r²SCAN run on C1 O1 Zr2 (R-3m) finished: volume = 12.7 Å³ per atom
AM05+SOC run on Cu2 Hf1 Pt1 (P4/mmm) finished: density of states within about 0.2 eV of the Fermi level = 0.932 states/eV per atom
BEEF-vdW run on C2 Cu1 Hf4 S1 (P-6m2) finished: formation energy = -0.91 eV per atom
PBEsol run on Be2 P4 Si1 Sn1 (I-4), +3% biaxial strain in the (001) plane, other dimensions held finished: lowest optical phonon at the zone centre (negative if imaginary) = 132.4 cm⁻¹
PBEsol+D3 run on SrMgSi4 (P6/mmm) finished: theoretical band gap = 0.00 eV
EAM (force field) run on Pd5 Pt1 (P4/mmm) finished: elastic constant C44 = 75.90 GPa, Poisson's ratio (Hill average) = 0.381, longitudinal speed of sound in a polycrystal = 4.602 km/s, transverse speed of sound in a polycrystal = 2.018 km/s, elastic Debye temperature = 276.9 K
PBEsol run on Ag3 S3 Se1 V1 (R3m) finished: volume = 25.7 Å³ per atom
HSE06 run on LaPd2Pt2Ag (Imm2) finished: volume = 18.4 Å³ per atom
r2SCAN-L run on stannite Zn2CuInS4 (I-42m) finished: volume = 20.5 Å³ per atom
HSE06 run on Ca1 Cu2 P2 (I4/mmm) finished: theoretical band gap = 0.00 eV
SevenNet-l3i5 (machine-learned potential) run on Ga2 Li2 Se1 Te3 (C2) finished: volume = 29.1 Å³ per atom
MS-PBEl run on Cu1 Rb1 S1 (Cmcm) finished: formation energy = -0.73 eV per atom
PBEsol run on Br2 Cs1 K1 (Fm-3m) finished: bulk modulus = 17 GPa
PBEsol run on Mg1 Te2 Zn1 (P-4m2), -2.25% biaxial strain in the (001) plane finished: energy relative to the unstrained cell = 5.008 meV/atom, mean in-plane stress, positive in tension = -1.198 GPa
r²SCAN run on Ba1 Mg1 O8 S2 (R-3), +2.4% biaxial strain in the (10-10) plane, other dimensions held finished: mean distance to the nearest neighbour = 1.648 Å, shortest distance from Ba to its first shell of neighbours = 2.884 Å, longest distance from Ba to its first shell of neighbours = 3.161 Å
Stillinger-Weber (force field) run on Cd7 Hg1 Se8 (P3m1) finished: shear modulus (Hill average) = 29.44 GPa, Young's modulus (Hill average) = 74.59 GPa, elastic constant C11 = 94.60 GPa, elastic constant C12 = 34.60 GPa, elastic constant C13 = 30.66 GPa, elastic constant C33 = 98.55 GPa